DFT results

At the DFT-PBEsol level, Co substituting for Ni in Mo3Ni in Pm-3n (1 in 8) shows a substitution energy of 0.16 eV.